Bi2NbO5 (space group P2) by r2SCAN+rVV10 → D_calc 8.06 g/cc, E_hull (compound itself excluded from the hull) 123 meV per atom, cohesive energy (E_coh) 5.19 eV/atom
PdTi3O8 (space group Pmmm) by DFT-HSE06 → ΔEf -2.44 eV/atom
PtWCl6 (space group P-1) by r2SCAN+rVV10 → mean atomic volume 25.4 Å³/atom
GaVF3 (space group Imma) by r2SCAN+U → mean atomic volume 13.9 Å³/atom
YMn2ScO6 (space group P31m) by DFT-HSE06 → computed Eg 2.63 eV
SrNi(SeO4)2 (space group R-3) by PBEsol+DMFT at 600 K → magnetic-ion contribution to the states at the poorer edge of that gap 1 %
Fe2MnGe (space group P4/mmm) by DFT-r2SCAN → bulk modulus B 168 GPa
Y2CuHfO6 (space group Ibca) by DFT-r2SCAN → mean atomic volume 13.2 Å³/atom
RhNb2O7 (space group P4/mbm) by r2SCAN+rVV10 → D_calc 5.23 g/cc, E_hull (compound itself excluded from the hull) 227 meV per atom, cohesive energy (E_coh) 6.06 eV/atom, D(EF) 0.06 per eV per atom
ScSn2SbS6 (space group P1) by Slack's formula on rev-vdW-DF2's elastic constants → κL (Slack, 300 K) 0.8 W/(m·K)
V2SiO4 (space group Pnma) by DFT-r2SCAN → ΔEf -2.57 eV/atom
FeNi7 (space group Fm-3m) by DFT-r2SCAN → ΔEf -0.05 eV/atom
CrTa17N9 (space group Cm) by DFT-r2SCAN → D_calc 15.12 g/cc, E_hull (compound itself excluded from the hull) 135 meV per atom, cohesive energy (E_coh) 7.62 eV/atom, D(EF) 0.37 per eV per atom
LiZn2ScS4 (space group P3m1) by DFT-HSE06 → computed min. direct gap 3.40 eV
Mg2Si3Te6S2 (space group Fmm2) by r2SCAN+rVV10 → ΔEf -0.47 eV/atom
AlSi5B23 (space group P1) by r2SCAN+rVV10 → modulus of rigidity 133 GPa, modulus of elasticity in tension 317 GPa
MoNi2Si2 (space group Pbcm) by DFT-r2SCAN → D_calc 7.45 g/cc, E_hull (compound itself excluded from the hull) 57 meV per atom, cohesive energy (E_coh) 5.31 eV/atom, D(EF) 0.27 per eV per atom
Fe2AuAs (space group P4/mmm) by r2SCAN+rVV10 → mean atomic volume 14.6 Å³/atom
BaLaTiNbO6 (space group P-43m), double counting: following, bands: r2scan, kelvin: 600 by r2SCAN+DMFT at 600 K → magnetic-ion contribution to the states at the poorer edge of the DMFT gap (0 if there is no gap or a wide band sets it) 0.00 %
Sr3O2 (space group I4/mmm) by DFT-r2SCAN → ΔEf -2.22 eV/atom
AlNbMoO7 (space group P21/c), no spin by r2SCAN+rVV10 → mean atomic volume 10.8 Å³/atom
ScMoO2 (space group P-1) by DFT-r2SCAN → mean atomic volume 12.8 Å³/atom
Ti3SiO6 (space group Pca21) by r2SCAN+U → E_hull (compound itself excluded from the hull) 24 meV per atom
MgZrCu4 (space group F-43m), (111)-oriented surface by DFT-r2SCAN → surface energy 1.68 J m⁻²